* Cs2SrP2O7 (C2/c): r²SCAN magnitude of e²qQ/h at the Sr site 32.5 MHz, highest Sr NQR frequency 5.36 MHz, main component Vzz of the EFG tensor at P 6.67 ×10²¹ V/m², η of the EFG at P 0.06